A C atom (in C10H9Co2O4; bonded to O and Co, and to Ir of the surface; one of 2 alike) of reacted dicobalt hexacarbonyl tert-butylacetylene (split into C10H9Co2O4 (on Ir), 2 × CO (on Ir) and H (on Ir)) on bare Ir(111) (coverage 0.63 per nm²) was studied in r²SCAN ΔSCF on r²SCAN+rVV10 geometries (remark: not checked against measurements; other products may be lower), where its core-level C 1s binding-energy shift (relative to C bonded to O and Co in gaseous CCTBA, a mean over 6 such atoms, after adding the adsorbate-free surface's work function) equals -2.07 eV, its initial-state part of the C 1s shift (relative to C bonded to O and Co in gaseous CCTBA, a mean over 6 such atoms, after adding the adsorbate-free surface's work function) equals 0.54 eV and its final-state (screening) part of the C 1s shift (relative to C bonded to O and Co in gaseous CCTBA, a mean over 6 such atoms, after adding the adsorbate-free surface's work function) equals -2.61 eV.

A C atom (bonded to 3 Si at 1.78 to 1.79 Å; 3.4 Å from the defect's centre; 1.2 Å into the 4H-SiC from the interface) at interstitial C (charge -1; spin moment 1 μB; 1.2 Å into the amorphous SiO2 from the interface) in a stack of SiO2/4H-SiC(1-100) was studied in PBEsol ΔSCF on HSE06 geometries (remark: atoms' shifts narrowly missed their lab check; one small model of the interface; the mean of any spin-split line), where its core-level C 1s binding-energy shift (relative to the mean line inside the 4H-SiC without the defect) equals -2.14 eV.

Within PBEsol ΔSCF on r²SCAN+rVV10 geometries, a C atom (bonded to 3 H and N; C-N 1.45 Å; one of 6 alike) of intact adsorbed Sn(NMe2)4 on F-terminated Si(100)-(2×1) (one F per dimer atom) (areal coverage of 0.85 per square nanometer) (remark: not checked against measurements; at best metastable, as a reacted form is lower) is found to have a core-level C 1s binding-energy shift (relative to C bonded to 3 H and N in gaseous Sn(NMe2)4) of 0.88 eV.

A C atom (in C5H5; bonded to H and 2 C; one of 4 alike) of the adsorbed product of the step CoCp2 → Co(C5H5)* + C5H5* on bare Al(111) (coverage 0.91 per nm²) was studied in PBEsol ΔSCF on r²SCAN+rVV10 geometries (remark: not checked against measurements; the product may have lower forms), where its core-level C 1s binding-energy shift (relative to C bonded to 4 H in gaseous CH4, after adding the adsorbate-free surface's work function) equals -2.52 eV.

Within HSE06 ΔSCF on r²SCAN+rVV10 geometries, a C atom (bonded to 2 H, O and C) of intact adsorbed BuOH on anatase TiO2(001) hydroxylated to 4.7 terminal OH groups/nm² (areal coverage of 0.78 per square nanometer) (remark: not checked against measurements; the real surface's full reconstruction is left out) is found to have a core-level C 1s binding-energy shift (relative to C bonded to 2 H, O and C in gaseous BuOH) of 0.07 eV.

Within RPBE ΔSCF on r²SCAN+rVV10 geometries, a C atom (bonded to H and 2 C, and to W of the surface) of intact adsorbed ZrCp(NMe2)3 on bare W(110) (coverage 0.88 per nm²) (remark: not checked against measurements; partly dissociated, with a bond stretched by over 18%) is found to have a core-level C 1s binding-energy shift (relative to C bonded to H, 2 C and Zr in gaseous ZrCp(NMe2)3, after adding the adsorbate-free surface's work function) of -1.14 eV.

A C atom (bonded to H, N and C; one of 2 alike) of gaseous pyridine (isolated molecule) was studied in all-electron r²SCAN ΔSCF on r²SCAN+rVV10 geometries, where its core-level C 1s binding-energy shift (relative to C bonded to 4 H in gaseous CH4) equals 0.48 eV.

A C atom (bonded to 2 H, O and C) of intact adsorbed EtOH on clean (10-10) surface of wurtzite ZnO (areal coverage of 0.75 per square nanometer) was studied in HSE06 ΔSCF on r²SCAN+rVV10 geometries (remark: not checked against measurements), where its core-level C 1s binding-energy shift (relative to C bonded to 2 H, O and C in gaseous EtOH) equals -0.27 eV.

A C atom (bonded to 3 H and Si, and to Hf of the surface) of intact adsorbed SiMe3(NHSiMe3) on bare m-HfO2(001) surface (areal coverage of 0.95 per square nanometer) was studied in r²SCAN ΔSCF on r²SCAN+rVV10 geometries (remark: not checked against measurements; the surface is metastable, as it has a lower form; at best metastable, as a reacted form is lower; a bond of the surface opens), where its core-level C 1s binding-energy shift (relative to C bonded to 3 H and Si in gaseous SiMe3(NHSiMe3)) equals 0.96 eV, its initial-state part of the C 1s shift (relative to C bonded to 3 H and Si in gaseous SiMe3(NHSiMe3)) equals 2.37 eV and its final-state (screening) part of the C 1s shift (relative to C bonded to 3 H and Si in gaseous SiMe3(NHSiMe3)) equals -1.41 eV.

Within PBEsol ΔSCF on r²SCAN+rVV10 geometries, a C atom (in C2H6N; bonded to 3 H and N; one of 2 alike) of reacted Zr(NMe2)4 (split into C6H18FN3Zr (with F from the slab, on O and Si) and C2H6N (on Si)) on F-covered α-cristobalite SiO2(101) (F coverage = 4.9 nm⁻²) (areal coverage of 0.61 per square nanometer) (remark: not checked against measurements; other products may be lower) is found to have a core-level C 1s binding-energy shift (relative to C bonded to 3 H and N in gaseous Zr(NMe2)4, a mean over 8 such atoms) of 0.84 eV.

Within PBEsol ΔSCF on r²SCAN+rVV10 geometries, a C atom (in C5H7O2; bonded to 3 H and C; one of 2 alike) of reacted acetylacetone (enol) (split into C5H7O2 (on Sn) and H (on O)) on bare (110)-oriented surface of rutile-structured SnO2 (areal coverage of 0.78 per square nanometer) (remark: not checked against measurements; other products may be lower) is found to have a core-level C 1s binding-energy shift (relative to C bonded to 3 H and C in gaseous Hacac, a mean over 2 such atoms) of -0.36 eV.

Within HSE06 ΔSCF on r²SCAN+rVV10 geometries, a C atom (bonded to 2 H, C and S) of intact adsorbed EtSH on clean (111)-oriented Cu2O surface (areal coverage of 0.81 per square nanometer) (remark: not checked against measurements; another termination may be more stable; the surface is metastable, as it has a lower form; less sure, as electrons probably drifted into a level that the hole pulls down) is found to have a core-level C 1s binding-energy shift (relative to C bonded to 2 H, C and S in gaseous EtSH) of -0.48 eV.

Within PBEsol ΔSCF on r²SCAN+rVV10 geometries, a C atom (in CH3O; bonded to 3 H and O) of the adsorbed product of the step MeOH → OMe* + H* (MeOH dissociates at a bond to H) on clean Ge(100)-p(2×2) with buckled dimers (areal coverage of 0.78 per square nanometer) (remark: not checked against measurements; the product may have lower forms) is found to have a core-level C 1s binding-energy shift (relative to C bonded to 3 H and O in gaseous MeOH) of -1.97 eV.

Within RPBE ΔSCF on r²SCAN+rVV10 geometries, a C atom (in C2H5; bonded to 3 H and C) of the adsorbed product of the step ZnEt2 → ZnEt* + Et* on clean Cu(100) surface (areal coverage of 0.99 per square nanometer) (remark: not checked against measurements; the product may have lower forms) is found to have a core-level C 1s binding-energy shift (relative to C bonded to 3 H and C in gaseous ZnEt2, after adding the adsorbate-free surface's work function) of -1.68 eV.

Within HSE06 ΔSCF on r²SCAN+rVV10 geometries, a C atom (bonded to 3 H and C; one of 6 alike) of intact adsorbed Al(OiPr)3 on (0001)-oriented α-Al2O3 with its surface hydroxylated to 15.3 bridging OH per nm² (areal coverage of 0.73 per square nanometer) (remark: not checked against measurements) is found to have a core-level C 1s binding-energy shift (relative to C bonded to 3 H and C in gaseous Al(OiPr)3) of -1.07 eV.

A C atom (in C5H5; bonded to H and 2 C, and to Ti of the surface; one of 5 alike) of reacted HfCp(NMe2)3 (split into C6H18HfN3 (on Si and Ti) and C5H5 (on Ti)) on bare C54-TiSi2(001) (coverage 0.64 per nm²) was studied in RPBE ΔSCF on r²SCAN+rVV10 geometries (remark: not checked against measurements; the thin slab distorts; the surface is metastable, as it has a lower form; other products may be lower), where its core-level C 1s binding-energy shift (relative to C bonded to H, 2 C and Hf in gaseous HfCp(NMe2)3, after adding the adsorbate-free surface's work function) equals -1.74 eV.